Calculated properties

| crystal | symmetry | system | functional | volume [Å³/atom] |
|---|---|---|---|---|
| Si3O4 | No. 55 | - | PET-MAD-S 1.6 (machine-learned potential) | 10.0 |
| Sc4Au3Tl | No. 166 | at a pressure of 3 GPa | HISS | 19.8 |